Computed values

* AuCdSn2 in P-3m1: PBE (remark: doubtful) energy relative to the P-6m2 order with 50% unlike pairs -44.38 meV/atom